DD-r2SCAN run on 4H-SiC, yttrium substitutional on silicon (YSi), quasi-cubic Si site, spin moment 0 μB in charge state +1 and 1 μB in charge state 0 (remark: the spin is unsure; may be a broken-symmetry spin state; such values missed their lab check) finished: relaxation energy in charge state +1, from the equilibrium geometry of charge state 0 = 0.43 eV, SHR in charge state +1, from the geometry of charge state 0 = 10, effective phonon energy at charge +1, +1/0 configuration coordinate = 35 meV, relaxation energy in charge state 0, from the equilibrium geometry of charge state +1 = 0.43 eV, SHR in charge state 0, from the geometry of charge state +1 = 10, effective phonon energy at charge 0, +1/0 configuration coordinate = 36 meV
r²SCAN run on ferroelectric orthorhombic HfO₂, strontium substitutional on hafnium (SrHf), total spin moment of 1 μB in the -1 charge state and 0 μB in the -2 charge state (remark: one charge is never the lowest (negative U); from an extrapolated curve; such values missed their lab check) finished: relaxation energy in charge state -1, from the equilibrium geometry of charge state -2 = 0.90 eV, SHR in charge state -1, from the geometry of charge state -2 = 28